First-principles data

Formula	Space group	System	Theory	Remark	A_iso(¹¹⁵In) [MHz]	Anisotropic ¹¹⁵In hyperfine interaction constant b (A∥ = a + 2b) [MHz]
bixbyite indium(III) oxide	Ia-3, cubic	defect pair of a Mo atom occupying an In lattice site and a Ga atom occupying an In lattice site, charge +2, spin 1/2, on the In site with 6 O at a mean 2.19 Å and the In site with 6 O at a mean 2.19 Å, about C1 symmetry, nucleus: In with 6 O at 2.11 to 2.30 Å, 3.37 Å from the atom with the most spin	PBEsol on HSE06 geometries	the isotropic part lacks core polarization	338	5.08